Simulation summary

monoclinic lithium manganese sulfate / r2SCAN+U / bulk over shear modulus: 1.84 / longitudinal sound speed: 5.50 km/s / transverse sound speed: 3.09 km/s / mean sound speed: 3.44 km/s / Debye temperature: 445 K / minimum lattice thermal conductivity: 1.2 W/(m K)
ScCoAl2 (space group Cmcm) / DFT-r2SCAN (remark: metallic, and in good metals electrons carry most of the heat) / bulk over shear modulus: 1.92 / longitudinal sound speed: 6.80 km/s / transverse sound speed: 3.77 km/s / mean sound speed: 4.20 km/s / Debye temperature: 499 K / minimum lattice thermal conductivity: 1.3 W/(m K)
Ca3GeSe4 (space group Pmm2, orthorhombic) / r2SCAN+rVV10 / bulk over shear modulus: 1.57 / longitudinal sound speed: 4.78 km/s / transverse sound speed: 2.80 km/s / mean sound speed: 3.11 km/s / Debye temperature: 315 K / minimum lattice thermal conductivity: 0.67 W/(m K)
Cr4ZnC2As (space group P-6m2, hexagonal) / DFT-r2SCAN (remark: metallic, and in good metals electrons carry most of the heat) / bulk over shear modulus: 1.74 / longitudinal sound speed: 6.05 km/s / transverse sound speed: 3.45 km/s / mean sound speed: 3.83 km/s / Debye temperature: 498 K / minimum lattice thermal conductivity: 1.4 W/(m K)
Y6SnSi2Te3 (space group C2/m, monoclinic) / r2SCAN+rVV10 (remark: metallic, and in good metals electrons carry most of the heat) / bulk over shear modulus: 1.60 / longitudinal sound speed: 4.63 km/s / transverse sound speed: 2.70 km/s / mean sound speed: 3.00 km/s / Debye temperature: 294 K / minimum lattice thermal conductivity: 0.60 W/(m K)
Rb3Fe2Cl9 (space group P-3m1, trigonal) / r2SCAN+U+rVV10 / bulk over shear modulus: 1.75 / longitudinal sound speed: 3.70 km/s / transverse sound speed: 2.10 km/s / mean sound speed: 2.34 km/s / Debye temperature: 237 K / minimum lattice thermal conductivity: 0.51 W/(m K)
SmMnSi2 (space group Cmcm) / DFT-r2SCAN (remark: metallic, and in good metals electrons carry most of the heat) / bulk over shear modulus: 1.27 / longitudinal sound speed: 5.51 km/s / transverse sound speed: 3.41 km/s / mean sound speed: 3.76 km/s / Debye temperature: 428 K / minimum lattice thermal conductivity: 1.0 W/(m K)
Mg4NF5 (space group C2/m, monoclinic) / DFT-r2SCAN / bulk over shear modulus: 1.99 / longitudinal sound speed: 6.22 km/s / transverse sound speed: 3.41 km/s / mean sound speed: 3.80 km/s / Debye temperature: 506 K / minimum lattice thermal conductivity: 1.4 W/(m K)
La2CoGaBi (space group P4/mmm) / r2SCAN+rVV10 (remark: metallic, and in good metals electrons carry most of the heat) / bulk over shear modulus: 2.28 / longitudinal sound speed: 3.66 km/s / transverse sound speed: 1.92 km/s / mean sound speed: 2.15 km/s / Debye temperature: 217 K / minimum lattice thermal conductivity: 0.48 W/(m K)
C4H14CuK2N6O8 (space group P21/c, monoclinic) / r2SCAN+rVV10 / bulk over shear modulus: 2.47 / longitudinal sound speed: 3.95 km/s / transverse sound speed: 2.02 km/s / mean sound speed: 2.27 km/s / Debye temperature: 319 K / minimum lattice thermal conductivity: 0.99 W/(m K)
YNi4Ga2Al (space group R-3m) / DFT-r2SCAN (remark: metallic, and in good metals electrons carry most of the heat) / bulk over shear modulus: 2.20 / longitudinal sound speed: 5.38 km/s / transverse sound speed: 2.86 km/s / mean sound speed: 3.20 km/s / Debye temperature: 393 K / minimum lattice thermal conductivity: 1.1 W/(m K)
Ca2Ni4GaSi3 (space group P-4m2) / DFT-r2SCAN (remark: metallic, and in good metals electrons carry most of the heat) / bulk over shear modulus: 2.33 / longitudinal sound speed: 5.99 km/s / transverse sound speed: 3.13 km/s / mean sound speed: 3.50 km/s / Debye temperature: 420 K / minimum lattice thermal conductivity: 1.1 W/(m K)